BLYP gives ordered Zr0.25Hf0.25Ti0.5Si in Pmmm, No. 47 (remark: doubtful: it includes the strain energy of another functional's geometry) a formation energy of -0.27 eV atom⁻¹.

PBE+D3(BJ) predicts that AgH4YO4 in P2/m has a formation energy of -1.49 eV atom⁻¹.

PBEsol+D3(BJ) gives an ultrathin sheet of antimony trioxide (remark: doubtful: it includes the strain energy of another functional's geometry) a formation energy of -1.18 eV atom⁻¹.

DFT (PBEsol) gives Zn2C in Pnnm, No. 58 a formation energy of 0.63 eV atom⁻¹.

MACE-MPA-0 (machine-learned potential) predicts that Co4SnGe in P-6m2 has a formation energy of 0.05 eV atom⁻¹.

DFT (PBEsol) gives ZrSnSe2Te2 in P2/m, No. 10 (remark: doubtful: it includes the strain energy of another functional's geometry) a formation energy of -0.66 eV atom⁻¹.

DFT-LDA gives Al2SeTe2 in R-3m, No. 166 a formation energy of -0.48 eV atom⁻¹.

DFT (PBEsol) gives strontium zinc tungstate in Fm-3m, No. 225 a formation energy of -2.54 eV atom⁻¹.

rVV10 predicts that ScB3N4 in Imm2, No. 44 has a formation energy of -0.54 eV atom⁻¹.

DFT (PBE) predicts that copper tantalum telluride in P-43m, No. 215 has a formation energy of -0.28 eV atom⁻¹.

MACE-MPA-0 (machine-learned potential) gives MgCd5O6 in Cm, No. 8 a formation energy of -1.40 eV atom⁻¹.

PBE+D3(BJ) gives WMo2ReS8 in P-6m2, No. 187 a formation energy of -0.83 eV atom⁻¹.

PET-MAD-S 1.6 (machine-learned potential) gives Bi4Sb2STe8 in C2/m (remark: doubtful: it includes the strain energy of another functional's geometry) a formation energy of -0.25 eV atom⁻¹.

DFT-LDA gives Ti3CN2 in Cmcm, No. 63 (remark: doubtful: it includes the strain energy of another functional's geometry) a formation energy of -1.79 eV atom⁻¹.

r2SCAN meta-GGA gives Ta2In3 in P4/m a formation energy of 0.20 eV atom⁻¹.

DFT-LDA gives La2TiRuO6 in P4/mmm, No. 123 (remark: doubtful: it includes the strain energy of another functional's geometry) a formation energy of -3.00 eV atom⁻¹.